Calculated properties

1. W$_{2}$IrAg in Pmm2, orthorhombic: PBE DOS within ~0.2 eV of E$_{F}$ 0.674 states/eV per atom, Fermi velocity averaged over the Fermi surface 3.847 10⁵ m/s